First-principles data

[mTASK] monoclinic O4PSc in P2_1/c, No. 14, on the lattice of ScSbO4: calculated lowest direct bandgap = 4.271 eV